DFT results

When an As dangling bond, one As, one Ga and one In backbond, near the Al2O3/In0.5Ga0.5As(001) interface with As-terminated In0.5Ga0.5As (1.4 Å into the In0.5Ga0.5As from interface 2, the lower As-terminated (001) face of In0.5Ga0.5As against Al2O3, total charge 0, reaction: among the atoms of As-Cl + H2O, a step that breaks As-Cl, Al-O, Al-O and O-H and forms As-O, O-H, O-Al, Al-Cl and Al-O) is calculated with DFT-r2SCAN (remark: one path at one site in one model; a more direct path may be much lower; an end point may not be fully relaxed; more than one step, with one saddle converged; the path dips below its start; not checked against measurements), the energy barrier from the initial state to the transition state is 1.81 eV. When a Si atom (bonded to 1 H at 1.46 Å and 3 O at 1.60 to 1.62 Å; bonded to the added H; 2.7 Å into the amorphous SiO2 from the interface) at interstitial H (charge -1; 4.1 Å into the amorphous SiO2 from the interface) in a stack of layer of (001)-oriented m-HfO2 with an amorphous SiO2 underlayer is calculated with r2SCAN ΔSCF on HSE06 geometries (remark: atoms' shifts narrowly missed their lab check; one small model of the interface; the frozen core made Si's shifts 12% too large in test molecules), the Si 2p binding energy shift with respect to the same atom without the defect is -0.71 eV. When CHN(C)CHCHN(a) → CHCHN(a) + CHNC(a), CoSi2(110), Co/Si termination is calculated with harmonic transition-state theory on rev-vdW-DF2 (remark: this method missed its lab check on barriers; the barrier may be far too high, as the path may not begin at the reactant's lowest pose), the log₁₀(k_−1/s⁻¹), reverse step, per site with θ = 1 for each reacting adsorbate, T = 300 °C is 2.5. When the reaction Rh(EtCp)(chd)* + O* → Rh(chd)* + cyclo[C(CH2CH3)CH(O)CHCHCH]* on Rh(100) (chd: 1,3-cyclohexadiene) is calculated with RPBE//rev-vdW-DF2 (remark: this method puts whole depositions too far uphill), the reaction energy relative to isolated adsorbed species, without coadsorbate interactions is -1.18 eV. When the reaction W-O + HF → W-F + H-O of one molecule with one W-O bond in amorphous WO3 (at one 1.71 Å bond picked for a low transition state, with the attacked W bonded to 5 O, and the leaving O to 1 W) is calculated with r2SCAN+rVV10 (remark: this method missed its lab check on reaction energies; a learned potential made the glass; other bonds change too; its cells are open ones, with large voids; the search is unsure in glasses with a metal; the attacked bond doesn't fully break), the ΔE_r with respect to the isolated gas molecule and the empty glass host (exothermic if < 0) is -1.43 eV. When the reaction Zr-O + NH3 → Zr-NH2 + H-O of one molecule with one Zr-O bond in glassy Zr2Al2O7 (one typical site: 2.02 Å bond, attacked Zr with 7 O neighbors, leaving O with 1 Al and 2 Zr neighbors, angles to the bond 106° and 121°) is calculated with r2SCAN on r2SCAN+rVV10 geometries (remark: the same calculation in r2SCAN+rVV10 missed its lab check on reaction energies; a learned potential made the glass; other bonds change too; the search is unsure in glasses with a metal; the attacked bond doesn't fully break; includes a lasting rearrangement of the glass), the ΔE_r with respect to the isolated gas molecule and the empty glass host (exothermic if < 0) is 2.39 eV. We ran harmonic transition-state theory on rev-vdW-DF2 on the reaction RuCp2* → Ru(cyclo[CCHCHCHCH])(Cp)* + H* on Al-terminated RuAl(100) precovered with 2.5 (Cp) per nm² (in-plane cell area 1.61 nm²) (remark: this method missed its lab check on clean surfaces' barriers; the saddle has no imaginary mode on a rigid slab; the barrier may be too low, as DFT didn't follow the whole path; DFT didn't follow the whole path; may be too fast, as any rise to the separated fragments isn't counted) and found that its log10(k_1/s⁻¹), forward step, T = 200 °C is -3.4, its log10(k_1/s⁻¹), forward step, T = 300 °C is -0.9, its log10(k_1/s⁻¹), forward step, T = 400 °C is 0.9 and its base-10 logarithm of the reaction probability per incident gas molecule at 300 °C, if not blocked by the layer is -11.9. We ran r2SCAN with HSE06 band edges on a Pd interstitial (Pd_i) in HfZrO4 (space group No. 4) (ordered phase of the alloy) (remark: a lower state may be missing; less sure for a partly filled d or f shell; an unsure finite-size correction; a charge may not be stable; the host's gap may be too narrow) and found that its transition level ε(4+/3+) measured from the VBM is 1.21 eV and its transition level ε(4+/3+) measured down from the CBM is 4.49 eV. We ran r2SCAN-D4//ωB97X-D3(BJ) on the reactant-side complex (gas-phase ligand exchange, InF3 + GeH4 → InHF2 + GeH3F) (singlet spin state) (remark: not checked against measurements) and found that its relative enthalpy ΔH at 298 K (isolated reactants taken as zero) is -36.0 kJ mol⁻¹. When a surface O atom (bonded to H and Ta, and to Al of the adsorbate; 0.8 Å below the adsorbate-free surface's top heavy atom; one of 2 alike) beside the adsorbed product of the step O-H* + AlMe2Cl → O-AlMeCl* + CH4 on amorphous Ta2O5 with 4.7 OH per nm² (coverage 0.79 per nm²) is calculated with PBEsol ΔSCF on r2SCAN+rVV10 geometries (remark: its lab check passed, but had no case like this; one small patch, and a learned potential made the glass; the surface is metastable, as it has a lower form; the product may have lower forms), the O 1s BE (vs. E_vac of the adsorbate-free surface, one-point calibration to experiment) is 536.73 eV and the E_B(O 1s) − E_B(substrate O 1s) is 1.39 eV. When defect complex of N_O and H near the interface of amorphous SiO2 on amorphous InGaZnO4 (3.0 Å from interface 1 on the amorphous InGaZnO4 side) is calculated with TASK (remark: one site in one model; the passivant doesn't stay bonded at the defect; includes a wider rearrangement of the stack; an unsure charge correction; the same calculation in HSE06 missed its lab check), the thermodynamic charge-state transition energy (+6/0) measured from the valence band top of amorphous InGaZnO4 is 1.32 eV. We ran DD-r2SCAN + one-dimensional multiphonon theory with HSE06 coupling on a Sr-on-La substitution (Sr_La) in hexagonal La2O3 (space group No. 164) (total magnetic moment 1 μB for q = 0 and 0 μB for q = -1) (remark: the same atoms are lower as another defect; the host also self-traps holes; from an extrapolated curve; other routes probably dominate; such values missed their lab check badly, and real capture can be far faster) and found that its hole trapping cross-section at room temperature, direct multiphonon mechanism, trap charge -1 before capture is 1.4e-14 cm². When the reaction O-Cu(hfac)* + N2H4 → O-Cu(NHNH2)* + Hhfac (co-reactant's ligand exchange; following O-H* + Cu(hfac)2 → O-Cu(hfac)* + Hhfac; the grafted Cu is bonded to one O of the surface) on α-cristobalite SiO2(101) terminated by 4.9 non-geminal single silanol groups per nm² (A = 1.63 nm² per surface cell) is calculated with r2SCAN+rVV10, the d_Cu-N (new bond, final state) is 1.79 Å and the d_H-O (new bond, final state) is 0.97 Å. We ran LAK ΔSCF on r2SCAN geometries on a Zn atom (neighbours O at 1.91, 1.94, 2.16 and 2.26 Å; nearest metal Zn at 2.87 Å; 1.75 Å from the defect) at an O vacancy (charge +2; the missing O was bonded to 3 In and 1 Zn; nearest metals Zn at 1.8 Å, In at 2.5 Å, In at 2.7 Å, In at 2.7 Å and Zn at 3.0 Å) in amorphous oxide of In and Zn in the atomic ratio 1:1 (remark: not checked against measurements; a learned potential made the glass; includes a lasting rearrangement of the glass; without the cell's charged background, about 0.2 eV higher per unit of positive charge) and found that its E_B(Zn 2p) − ⟨E_B(Zn 2p, defect-free film)⟩ is 1.15 eV. We ran RPBE on rescaled r2SCAN geometries on a free-standing 0.21 nm thick (100) film of W2N (space group I41/amd) (1 atomic layer, 300 K, current along [001]) (remark: not checked against measurements) and found that its ballistic electrical conductance per unit width with a rigid -0.2 eV shift of the Fermi level is 1.77 G₀/nm, its ballistic electrical conductance per unit width with a rigid -0.1 eV shift of the Fermi level is 2.12 G₀/nm, its ballistic electrical conductance per unit width with a rigid +0.1 eV shift of the Fermi level is 3.02 G₀/nm and its ballistic electrical conductance per unit width with a rigid +0.2 eV shift of the Fermi level is 2.29 G₀/nm. When the reaction Ti(CH3)2Cp2(g) + 2 SiHCl3(g) + 18 H2(g) → TiSi2(s) + 12 CH4(g) + 6 HCl(g) is calculated with ωB97M-V with measured sublimation enthalpies and rev-vdW-DF2's formation energy of the solid (remark: this method missed its lab check), the ΔH_298K for the reaction is -7.97 eV.